Computed values

Crystal, System, Method, Remark, "Integrated IR absorption intensity per cell, polarised along the surface normal [km/mol]"
alpha-cristobalite SiO2 (101) surface carrying 4.9 × 10¹⁴ single silanols/cm², "band of the Zr-N stretch of N bonded to two C and Zr (mixed with the rock of CH3 bonded to N; the higher in wavenumber of 2 such; one mode per cell) at the reacting site after the step O-SiMe3* + ZrCp(NMe2)3 → O-Zr(C5H5)(NMe2)2* + SiMe3(NMe2) (earlier: SiMe3(NMe2) binds at O-H and loses NMe2 as HNMe2), 1.6 nm² supercell", r2SCAN+rVV10, not checked against measurements; the product may have lower forms, 0.3